At the r2SCAN+rVV10 level, a neutral Cd atom on In's site in H-passivated InP(001) with a 2×2 reconstruction (every dimer bearing a single H, lateral cell area of 1.39 nm²) shows a d_mean of the Cd–host bonds, Cd in the 2nd atomic layer of 2.62 angstrom, a ⟨d(Cd–host)⟩, layer 4 of 2.60 angstrom, an average Cd–host bond length for Cd in the sixth atomic layer of 2.55 angstrom, a mean length of the Cd atom's bonds to the host (in the eighth atomic layer) of 2.56 Å and a mean length of the Cd atom's bonds to the host (in the tenth atomic layer) of 2.55 Å.